Calculated properties

Within PET-OMat-S (machine-learned potential), a neutral Zn vacancy defect (Vac_Zn) (site 1 of 2) in tetragonal MgZn2Te3 in P-4m2 (24-atom cell, chemical potentials of the pure elements) is found to have a formation energy E_f of 2.38 eV.
Within PET-OMAD-S (machine-learned potential), a neutral C vacancy defect (Vac_C) in rhombohedral HfTaC2 in R-3m (28-atom cell, chemical potentials of the pure elements) is found to have a formation energy E_f of 1.36 eV.
Within PBE+D3(BJ), a neutral S interstitial (S_i) in orthorhombic WMo3S8 in Imm2 (24-atom cell, chemical potentials of the pure elements) is found to have a formation energy E_f of 2.84 eV.
A neutral O vacancy (next to 2 Hf) in HfZrO4 in P-4m2 (24-atom cell, from the pure elements) was studied in GGA-PBEsol, where its formation energy E_f equals 6.29 eV.
Within rSCAN, a neutral C vacancy defect (Vac_C) in tetragonal TaC in I4/mmm (in-plane strain: -1.6% biaxial, plane: (001), cell size: 32 atoms, μ_C at the C-rich limit) (remark: doubtful: it includes the strain energy of another functional's geometry) is found to have a formation energy E_f of 0.73 eV.
A neutral Sc vacancy defect (Vac_Sc) (site 1 of 2) in rhombohedral Sc2GaAlO6 in R3 (40-atom cell, chemical potentials of the pure elements) was studied in r²SCAN, where its formation energy E_f equals 13.40 eV.
A neutral Mg vacancy in β-MgCl2 in P-3m1 (27-atom cell, Cl-rich) was studied in rev-vdW-DF2, where its formation energy E_f equals 1.67 eV.
Neutral interstitial H (H_i) in monoclinic SiGe in Cm (supercell size: 32 atoms, chemical potential limit: Ge-rich) was studied in MACE-MPA-0 (machine-learned potential), where its formation energy E_f equals 1.01 eV.
A neutral Te vacancy defect (Vac_Te) in tetragonal SnTe2 in I41/amd (supercell size: 24 atoms, chemical potential limit: Te-rich) was studied in MACE-MPA-0 (machine-learned potential), where its formation energy E_f equals 0.24 eV.
A neutral Se interstitial (Se_i) in hexagonal WMoSe4 in P-6m2 (24-atom cell, chemical potentials of the pure elements) was studied in MACE-MPA-0 (machine-learned potential) (remark: doubtful: it includes the strain energy of another functional's geometry), where its formation energy E_f equals 2.80 eV.
A neutral La vacancy defect (Vac_La) (site 4 of 6) in monoclinic MgLa6In in Cm (24-atom cell, chemical potentials of the pure elements) was studied in PET-OMAD-S (machine-learned potential), where its formation energy E_f equals 1.42 eV.
Neutral antisite Pb on the Se sublattice (Pb_Se) in rock-salt PbSe (supercell size: 32 atoms, chemical potential limit: Se-rich) was studied in PET-OMat-S (machine-learned potential), where its formation energy E_f equals 3.73 eV.
A neutral Y vacancy in YC6 in P63/mmc (42-atom cell, C-rich) was studied in vdW-DF (remark: doubtful: it includes the strain energy of another functional's geometry), where its formation energy E_f equals -0.14 eV.
Within SCAN, a neutral B interstitial (B_i) in cubic YB6 in Pm-3m (supercell size: 28 atoms, chemical potential limit: Y-rich) (remark: doubtful: it includes the strain energy of another functional's geometry) is found to have a formation energy E_f of 4.38 eV.
A neutral C vacancy in Si2CGe in P-4m2 (under -1% of biaxial strain in the (001) plane (on the ordered crystal's own axes), 32-atom cell, from the pure elements) was studied in GGA-PBE (remark: doubtful), where its formation energy E_f equals 0.38 eV.
A neutral Cu vacancy defect (Vac_Cu) in orthorhombic Al2Cu in Cmcm (supercell size: 36 atoms, chemical potential limit: Al-rich) was studied in GGA-PBEsol, where its formation energy E_f equals 0.65 eV.
A neutral Al vacancy defect (Vac_Al) in Zr2AlC MAX phase in P63/mmc (32-atom cell, chemical potentials of the pure elements) was studied in MACE-MPA-0 (machine-learned potential), where its formation energy E_f equals 2.12 eV.
Within PET-MAD-S 1.6 (machine-learned potential), a neutral Zr vacancy defect (Vac_Zr) in rock-salt ZrN (supercell size: 32 atoms, chemical potential limit: Zr-rich) is found to have a formation energy E_f of 2.92 eV.
A neutral In vacancy defect (Vac_In) in cubic InTe in Fm-3m (supercell size: 32 atoms, chemical potential limit: Te-rich) was studied in MACE-MPA-0 (machine-learned potential), where its formation energy E_f equals -0.22 eV.
Within r²SCAN, a neutral O vacancy defect (Vac_O) in tetragonal ThOSe in P4/nmm (24-atom cell, chemical potentials of the pure elements) is found to have a formation energy E_f of 6.43 eV.
Neutral antisite Ag on the Li sublattice (Ag_Li) in rhombohedral LiAgTa2O6 in R3 (40-atom cell, chemical potentials of the pure elements) was studied in MACE-MPA-0 (machine-learned potential), where its formation energy E_f equals 3.70 eV.
A neutral S vacancy defect (Vac_S) (next to 3 Nb) in trigonal HfNbS4 in P-3m1 (24-atom cell, chemical potentials of the pure elements) was studied in optB88-vdW (remark: doubtful: it includes the strain energy of another functional's geometry), where its formation energy E_f equals 2.86 eV.
Within PET-OMat-S (machine-learned potential), neutral antisite Mo on the As sublattice (Mo_As) in orthorhombic MoGaAs in Fmm2 (referenced to the elemental phases, 27 atoms per supercell, biaxial ε∥ = +0.8% in (110)) is found to have a formation energy E_f of 1.73 eV.
A neutral Si vacancy (5-fold site) in BaPtSi3 in I4mm (25-atom cell, from the pure elements) was studied in GGA-PBEsol, where its formation energy E_f equals 1.57 eV.